Calculated properties

According to r2SCAN+rVV10, the polar Pca2₁ phase of ZrO2 with 6.25 cat.% Dy and compensating vacancies on 1.56% of O sites (zero pressure, single Zr30Dy2O63 SQS realization, uniform (no nucleation or domain walls) switching through the tetragonal phase) (remark: 4f levels left out) has a volume per cation site (TS) of 34.27 Å³ and a calculated energy band gap (at the transition state) of 4.03 eV.
According to r2SCAN+rVV10, polar orthorhombic (Pca21) ZrO2 with Sc on 6.25% of the cation sites, compensating vacancies on 1.56% of the O sites and uncompensated vacancies on 1.56% of the O sites (stress-free, one quasi-random Zr30Sc2O62 cell, uniform polarization reversal with the polar and spacer layers swapping roles) has a volume per cation site (TS) of 33.80 Å³ and a calculated energy band gap (at the transition state) of 1.44 eV.